Zr₄PdAg [P4/mmm] / EAM (force field) / shear modulus (Hill average): 25.68 GPa / Young's modulus (Hill average): 71.93 GPa / elastic constant C11: 129.9 GPa / elastic constant C12: 109.4 GPa / elastic constant C13: 121.1 GPa / elastic constant C33: 133.5 GPa